Simulation summary

Compound & Symmetry & System & Functional & Average nearest-neighbor outward relaxation at the defect site [Å] & Maximum atomic displacement in the host lattice [Å] \\
\hline
TlPdF$_3$ & Pm-3m & neutral fluorine monovacancy, 40-atom cell & r²SCAN & -0.262 & 0.262 \\
Y$_4$SbAsSe$_2$ & P2/m & neutral yttrium monovacancy (next to 2 As, 1 Sb and 3 Se), 32-atom cell & r²SCAN & 0.030 & 0.172 \\
In$_7$P$_3$AsSb$_3$ & Cm & neutral indium monovacancy (site 5 of 7), 42-atom cell & r²SCAN & -0.481 & 0.518 \\
SbSeCl & P2$_1$/m & neutral selenium monovacancy, 24-atom cell & rVV10 & -0.229 & 0.447 \\
Mg$_3$Y$_4$Ru$_2$ & P2/m & neutral magnesium-on-ruthenium antisite defect, 36-atom cell & r²SCAN & 0.140 & 0.360 \\
Sc$_3$IrO$_6$ & R-3 & neutral scandium monovacancy, 40-atom cell & r²SCAN & 0.217 & 0.377 \\
In$_6$P$_2$AsSb$_3$ & Pmm2 & neutral phosphorus monovacancy (site 1 of 2), 24-atom cell & r²SCAN & -0.057 & 0.997 \\
La$_2$YLuO$_6$ & R3 & neutral lutetium-on-lanthanum antisite defect (site 2 of 2), 30-atom cell & HSE06 & -0.141 & 0.192 \\
HfTiC$_2$ & P4/nmm & neutral hafnium monovacancy, 32-atom cell & r²SCAN & 0.068 & 0.127 \\
ScAlNb$_2$O$_8$ & Cm & neutral aluminum-on-niobium antisite defect (5-fold site), 36-atom cell & r²SCAN & -0.066 & 0.225 \\
SrMg$_2$Rh$_2$ & P4/mbm & neutral strontium-on-magnesium antisite defect, 30-atom cell & r²SCAN & 0.104 & 0.231 \\
Y$_4$AgSeS$_2$ & P2/m & neutral selenium-on-sulfur antisite defect (site 1 of 2), 32-atom cell & r²SCAN & 0.070 & 0.080 \\